Calculated properties

According to HSE12, FeCo2InN in P2/m, no. 10 has a highest spin magnetic moment among all atomic sites of 2.597 μB.

According to MS1, ilmenite NiTiO3 in R-3 (remark: not the ground state) has a highest spin magnetic moment among all atomic sites of 1.668 μB. In the lab, it shows an ordered moment of 2.2 μB (trigonal, for Ni, 4.2 K).

According to TASK, Ba6Mn6Zn6Se17S in Cm, no. 8 (remark: not the ground state) has a highest spin magnetic moment among all atomic sites of 4.597 μB.

According to r²SCAN, the (010) surface of BaMnF4 in Cmc21 (15.1 Å film) (remark: not the ground state) has a highest spin magnetic moment among all atomic sites of 4.367 μB.